Formula; Symmetry; System; Functional; Remark; Result
Al3 As1 P2; P3m1; tellurium incorporated on the arsenic sublattice, substituted fraction x = 1/4; PBEsol; doubtful; "net spin magnetisation per cell 0.003 μ_B; highest spin moment of any atom 0.000 μ_B"
cementite-type Pd₃P; -; arsenic incorporated on the phosphorus sublattice, substituted fraction x = 1/8; PBEsol; -; substitution energy 0.79 eV